According to r2SCAN, Rh2IrO6 [P42/mnm] has a states at the Fermi level per eV per atom of its element (Rh 4d) of 0.55, a states at the Fermi level per eV per atom of its element (Ir 5d) of 0.96 and a states at the Fermi level per eV per atom of its element (O 2p) of 0.31.

According to r2SCAN, V2Se3 [C2/c, No. 15] has a states at the Fermi level per eV per atom of its element (V 3d) of 0.38 and a states at the Fermi level per eV per atom of its element (Se 4p) of 0.12.

According to r2SCAN, Nb4ZnC2As [P-6m2] has a states at the Fermi level per eV per atom of its element (Nb 4d) of 0.56, a states at the Fermi level per eV per atom of its element (Zn 3d) of 0.016, a states at the Fermi level per eV per atom of its element (C 2p) of 0.065, a states at the Fermi level per eV per atom of its element (As 4s) of 0.024 and a states at the Fermi level per eV per atom of its element (As 4p) of 0.073.

At the r2SCAN level, LaNiPdSbAs [P4/nmm, No. 129] shows a states at the Fermi level per eV per atom of its element (La 5d) of 0.30, a states at the Fermi level per eV per atom of its element (La 4f) of 0.092, a states at the Fermi level per eV per atom of its element (Ni 3d) of 0.35, a states at the Fermi level per eV per atom of its element (Pd 4d) of 0.31, a states at the Fermi level per eV per atom of its element (Sb 5s) of 0.023 and a states at the Fermi level per eV per atom of its element (Sb 5p) of 0.40.

According to r2SCAN, Y3Al3Si2 [Cmcm, No. 63] has a states at the Fermi level per eV per atom of its element (Y 4d) of 0.67, a states at the Fermi level per eV per atom of its element (Al 3p) of 0.24 and a states at the Fermi level per eV per atom of its element (Si 3p) of 0.12.

According to r2SCAN, CuGaSn [R-3m, No. 166] has a states at the Fermi level per eV per atom of its element (Cu 3d) of 0.10, a states at the Fermi level per eV per atom of its element (Ga 4s) of 0.10, a states at the Fermi level per eV per atom of its element (Ga 4p) of 0.27, a states at the Fermi level per eV per atom of its element (Sn 5s) of 0.095 and a states at the Fermi level per eV per atom of its element (Sn 5p) of 0.35.

According to r2SCAN, GdNi2Sn2 [P4/nmm, No. 129] has a states at the Fermi level per eV per atom of its element (Gd 5d) of 0.59, a states at the Fermi level per eV per atom of its element (Gd 4f) of 0.040, a states at the Fermi level per eV per atom of its element (Ni 3d) of 0.47, a states at the Fermi level per eV per atom of its element (Sn 5s) of 0.029 and a states at the Fermi level per eV per atom of its element (Sn 5p) of 0.28.

According to r2SCAN+U, SrEu2NpO6 [C2/m, No. 12] has a states at the Fermi level per eV per atom of its element (Sr 4d) of 0.021, a states at the Fermi level per eV per atom of its element (Eu 5d) of 0.020, a states at the Fermi level per eV per atom of its element (Eu 4f) of 4.83, a states at the Fermi level per eV per atom of its element (Np 6d) of 0.011, a states at the Fermi level per eV per atom of its element (Np 5f) of 0.17 and a states at the Fermi level per eV per atom of its element (O 2p) of 0.049.

At the r2SCAN level, Sr2Zn2Si [C2/m, No. 12] shows a states at the Fermi level per eV per atom of its element (Sr 4d) of 0.59, a states at the Fermi level per eV per atom of its element (Zn 3d) of 0.005 and a states at the Fermi level per eV per atom of its element (Si 3p) of 0.19.

At the r2SCAN level, ZnMnHfS4 [Imma, No. 74] shows a states at the Fermi level per eV per atom of its element (Zn 3d) of 0.001, a states at the Fermi level per eV per atom of its element (Mn 3d) of 0.072, a states at the Fermi level per eV per atom of its element (Hf 5d) of 0.064 and a states at the Fermi level per eV per atom of its element (S 3p) of 0.030.

According to r2SCAN, Nb2V2W [Cmcm, No. 63] has a states at the Fermi level per eV per atom of its element (Nb 4d) of 0.75, a states at the Fermi level per eV per atom of its element (V 3d) of 1.12 and a states at the Fermi level per eV per atom of its element (W 5d) of 0.54.

According to r2SCAN, Mn3Zn2N [P4132, No. 213] has a states at the Fermi level per eV per atom of its element (Mn 3d) of 0.67, a states at the Fermi level per eV per atom of its element (Zn 3d) of 0.010 and a states at the Fermi level per eV per atom of its element (N 2p) of 0.11.